When β-Ge₃N₄ (under an applied pressure of 5 GPa) is calculated with r²SCAN+D3(BJ)-ATM, the volume is 12 Å³/atom.